Calculated properties

| Compound | Symmetry | System | Theory | Remark | Energy relative to the R3 order with 46% unlike pairs [meV/atom] |
|---|---|---|---|---|---|
| Sn2ZnCdO6 | R3, No. 146 | R3 site ordering, fraction of unlike pairs = 100% | PBEsol | - | 5.149 |
| AlGa2LuO6 | R3, No. 146 | R3 site ordering, fraction of unlike pairs = 23% | PBE | - | -5.890 |
| BiNbLi2O6 | R3, No. 146 | R3 site ordering, fraction of unlike pairs = 54% | SCAN | doubtful: it includes the strain energy of another functional's geometry | 42.71 |
| Mg2AlNbO6 | R3 | R3 order with 23% unlike pairs | PBE | - | 20.86 |
| Sc2InAlO6 | R3 | R3 order with 23% unlike pairs | SevenNet-l3i5 (machine-learned potential) | - | 4.849 |
| NbLi2SbO6 | R3, No. 146 | R3 site ordering, fraction of unlike pairs = 54% | PBE | doubtful: it includes the strain energy of another functional's geometry | 9.731 |